First-principles data

Formula & Space group & Case & Theory & Remark & Density of states within about 0.4 eV of the Fermi level [states/eV per atom] \\
\hline
TaCrC$_2$ & R$\bar{3}$m, rhombohedral & without spin polarization & PBE & doubtful & 0.768 \\
ordered Ta$_{0.75}$Nb$_{0.25}$S$_2$ & Pmm2, orthorhombic & - & optB88-vdW & doubtful & 0.629 \\